{"compound": "orthorhombic YRhIn2", "space_group": "Cmcm, no. 63", "method": "r2SCAN", "Re(ε) at 633 nm": -0.52, "imaginary relative permittivity (2nk) at 633 nm": 15}
{"compound": "tetragonal La2CoPtC", "space_group": "P4/mmm, no. 123", "method": "r2SCAN", "Re(ε) at 633 nm": -0.75, "imaginary relative permittivity (2nk) at 633 nm": 21}
{"compound": "tetragonal MnCo2PtN", "space_group": "P4/mmm, no. 123", "method": "r2SCAN", "Re(ε) at 633 nm": 5.7, "imaginary relative permittivity (2nk) at 633 nm": 20}
{"compound": "half-Heusler UPtSn", "method": "r2SCAN", "Re(ε) at 633 nm": 8.3, "imaginary relative permittivity (2nk) at 633 nm": 20}